crystal & symmetry & functional & result \\
\hline
AgMn$_6$N$_2$Zn & P4/mmm & DFT (PBE) & net moment 1.01 μB per atom \\
Sn3C2Ge & I-4m2 & PET-OMAD-S (machine-learned potential) & volume 19.5 Å³ per atom \\
titanium disulfide (TiS$_2$) & P$\bar{3}$m1 & DFT (LDA) & density of states within about 0.2 eV of the Fermi level 0.218 states/eV per atom; mean Fermi velocity 3.961 10⁵ m/s; shear modulus (Hill average) 37.10 GPa; Young's modulus (Hill average) 89.20 GPa; elastic constant C11 155.0 GPa; elastic constant C12 30.71 GPa \\
AgGeZr & I4/mmm & PET-OMat-S (machine-learned potential) & energy of formation -0.47 eV per atom \\